Simulation summary

DFT-HSE06 predicts that AgTaWS4 in Cmcm has a calculated electronic band gap of 0.8 eV.